Crystal  System  Theory  Remark  Result
amorphous In-Ga-Zn-O (In:Ga:Zn = 2:2:1)  Ga atom (bonded to 4 O; 2.60 Å from the defect) at interstitial H (charge -1; as H on metal; nearest metals In at 1.7 Å, Ga at 2.5 Å, Ga at 2.6 Å, Zn at 3.2 Å and Ga at 3.3 Å)  r2SCAN meta-GGA  not checked against measurements; a learned potential made the glass; usually not the lowest form at this charge; includes a lasting rearrangement of the glass; without the cell's charged background, about 0.2 eV higher per unit of positive charge; with the core hole its sign may differ  initial-state chemical shift of the Ga 1s binding energy from its mean in the defect-free film -0.01 eV; initial-state ΔBE(Ga 1s) vs. the same atom without the defect -0.03 eV
Al(CH2CHCH2)(C2H5)2* → Al(C2H5)2* + CH2CHCH2* on Al/Ni-terminated NiAl(110)  -  rev-vdW-DF2  -  Al-C bond length in the transition state (breaking bond) 3.39 Å; absolute value of the transition-state imaginary frequency, frozen slab 12 cm^-1; Bader charge on the adsorbate in the transition state (net) 0.13 e; zero-point energy correction to the forward activation energy 0.00 eV